Computed values

- cubic carbon (C) (Fd-3m, #227), sheared along [-1-12] on (111), cell otherwise free to relax: r2SCAN (remark: this method missed its lab check) ideal-strength-to-shear-modulus ratio 0.263